Calculated properties

crystal	space group	case	functional	result
La2Ni	C2/m	-	SG4	density of states N(E) averaged over approximately EF ± 0.4 eV 1.176 states/eV per atom
Ga5Al3N6As2	P3m1	neutral As vacancy (next to 4 Ga), 48-atom cell	DFT (r2SCAN)	density of states N(E) averaged over approximately EF ± 0.4 eV 0.079 states/eV per atom
Mn3TeO8	P2	-	DFT (PBEsol)	density of states N(E) averaged over approximately EF ± 0.4 eV 0.311 states/eV per atom; spin polarization ratio near the Fermi energy -1.14 %; highest spin moment of any atom 2.691 μB
Nb3Si2	P4/mbm	Cd_Nb defect (4-fold site), 1 in every 18 substituted	TPSS	density of states N(E) averaged over approximately EF ± 0.4 eV 0.506 states/eV per atom
TaRh5Ga4	P4/mmm	-	v2-sregTM	density of states N(E) averaged over approximately EF ± 0.4 eV 0.369 states/eV per atom
Pd7InBi2Te2	I4/mmm	In_Te⁰ defect, 24-atom simulation cell	DFT (PBEsol)	density of states N(E) averaged over approximately EF ± 0.4 eV 0.391 states/eV per atom
TaMo4S10	Cm	neutral S vacancy (site 5 of 10), 30-atom cell	r2SCAN+D3(BJ)	density of states N(E) averaged over approximately EF ± 0.4 eV 0.235 states/eV per atom
InCuGa2O4	C2/m	V_Cu⁰ defect, 32-atom simulation cell	DFT (r2SCAN)	density of states N(E) averaged over approximately EF ± 0.4 eV 0.117 states/eV per atom
K2BaTa3O9	P-3m1	Zr substituting for Ta (site 2 of 2), 1 in 6	HISS	density of states N(E) averaged over approximately EF ± 0.4 eV 0.112 states/eV per atom
Ti5Se4	I4/m	-	DFT (r2SCAN)	density of states N(E) averaged over approximately EF ± 0.4 eV 0.744 states/eV per atom
FePtPdNi	Amm2	Pt_Ni⁰ defect (site 1 of 2), 32-atom simulation cell	DFT (PBEsol)	density of states N(E) averaged over approximately EF ± 0.4 eV 0.962 states/eV per atom; spin polarization ratio near the Fermi energy -50.64 %; net μ_spin per cell 36.37 μB; highest spin moment of any atom 3.154 μB
Ta2MoAlN2	P2_1/m	Ti_Ta defect (site 1 of 2), 1 in every 8 substituted	rev-vdW-DF2	density of states N(E) averaged over approximately EF ± 0.4 eV 0.359 states/eV per atom